Computed values

Crystal; Space group; System; expt.; Theory; Remark; γ_surf [J m⁻²]
(10-10)-oriented wurtzite aluminum nitride surface; #186; 8.1 Å thick layer; -; optB86b-vdW; doubtful: it includes the strain energy of another functional's geometry; 2.50
(110)-oriented cubic LiRuIn2 surface; #225; 11.4 Å thick layer; -; r2SCAN; doubtful: it includes the strain energy of another functional's geometry; 1.01
(110)-oriented tetragonal PtNiGeSi surface; #99; 9.5 Å thick layer; -; PBEsol; -; 0.78
(11-20)-oriented rhombohedral aluminum carbide surface; -; 8.4 Å thick layer; -; PET-OMAD-S+D3(BJ) (machine-learned potential); -; 2.45
(010)-oriented monoclinic In5P2AsSb2 surface; #8; 4.4 Å thick layer; -; PET-OMat-S (machine-learned potential); -; 0.34
(11-20)-oriented rhombohedral TlBiSeTe surface; #160; 4.4 Å thick layer; -; PET-MAD-S 1.6 (machine-learned potential); -; 0.24
(010)-oriented marcasite-type ruthenium diantimonide surface; -; 10.0 Å thick layer; -; PBE; doubtful: it includes the strain energy of another functional's geometry; 1.17
(11-20)-oriented trigonal Cd2AsCl surface; #156; 4.5 Å thick layer; -; PBE; -; 0.08
Zn2SSe; R3m; (11-20) surface, 7.8 Å film; -; PBE; doubtful: it includes the strain energy of another functional's geometry; 0.31
(001)-oriented α-Sr2VO4 surface; -; 12.6 Å thick layer; -; AM05; doubtful: it includes the strain energy of another functional's geometry; 0.68
(110)-oriented tetragonal MnFePdNi surface; #99; 3.8 Å thick layer; -; PBEsol; -; 2.08
(010)-oriented orthorhombic ZrNb2CN2 surface; #71; 6.7 Å thick layer; -; r2SCAN; -; 1.48
(001)-oriented monoclinic Ru2GeSi surface; #4; 9.5 Å thick layer; -; LDA; doubtful: it includes the strain energy of another functional's geometry; 2.59
(110)-oriented gamma-titanium aluminide surface; -; 16.0 Å thick layer; -; PET-MAD-S 1.6 (machine-learned potential); -; 1.89
(11-20)-oriented rhombohedral In5P2As3 surface; #160; 8.6 Å thick layer; -; rVV10; doubtful: it includes the strain energy of another functional's geometry; 0.64
CdSnSb2; P3m1; (11-20) surface, 6.9 Å film; -; PBEsol; -; 0.37
(11-20)-oriented trigonal CdHgZnSe3 surface; #156; 4.3 Å thick layer; -; PBE; -; 0.15
Li2NbBiO6; R-3; (11-20) surface, 7.8 Å film; -; PBEsol; -; 1.09
(11-20)-oriented anti-CdCl2-type diyttrium carbide surface; -; 9.0 Å thick layer; -; r2SCAN; doubtful: it includes the strain energy of another functional's geometry; 1.44
(110)-oriented Heusler MnNi2Al surface; -; 8.1 Å thick layer; -; PET-OMat-S (machine-learned potential); -; 1.76
(100)-oriented monoclinic Ta2Nb3N5 surface; #5; 15.5 Å thick layer; -; PET-OMat-S (machine-learned potential); -; 2.71
(110)-oriented tetragonal ScTaRuFe surface; #99; 8.7 Å thick layer; -; PBEsol; -; 2.49
WAl2; Cmmm; (100) surface, 5.5 Å film; -; optB88-vdW; doubtful: it includes the strain energy of another functional's geometry; 1.85
(11-20)-oriented trigonal InAlSb2 surface; #156; 4.5 Å thick layer; -; r2SCAN+D4; doubtful: it includes the strain energy of another functional's geometry; 0.49
TiNi3Al2; P-3m1; (11-20) surface, 8.2 Å film; -; MEAM (force field); -; 1.90
(110)-oriented cubic MoTi surface; #221; 4.4 Å thick layer; -; EAM (force field); -; 1.64
(11-20)-oriented hexagonal CoAg surface; #187; 8.1 Å thick layer; -; RPBE; doubtful: it includes the strain energy of another functional's geometry; 0.87
(11-20)-oriented rhombohedral InGaAsSb surface; #160; 4.4 Å thick layer; -; PBE; -; 0.26
WFeCo2P2; Pmn21; (100) surface, 5.4 Å film; -; PBEsol; -; 2.57
(010)-oriented monoclinic PtCu5 surface; #12; 11.8 Å thick layer; -; r2SCAN; -; 1.69
anatase (titanium dioxide); -; (110) facet, 8.0 Å thick layer; TiO2 (anatase, I41/amd): mean surface energy = 0.74 J/m² (anhydrous surface); Buckingham (force field); -; 2.20
(010)-oriented orthorhombic ScAlN2 surface; #33; 6.8 Å thick layer; -; PET-OMat-S (machine-learned potential); -; 1.66